Computed values

Within r²SCAN+rVV10, hydroxylated, reconstructed tetragonal SrTiO<sub>3</sub>(001) with a SrO termination, twofold Sr-bridging OH and lattice OH, after adsorbing 0.8 HCl per nm² (1.21 nm² slab cell) (remark: a rebuilt layer, which a real surface needn't reach; from a provisional projection) is found to have a pre-modification mean ICOHP of the back bonds to Sr that survive, at surface O that becomes bonded to 1 added H of -1.12 eV and an avg. ICOHP (O–Sr back bonds, intact), after modification, surface O bound to 1 added H of -0.87 eV.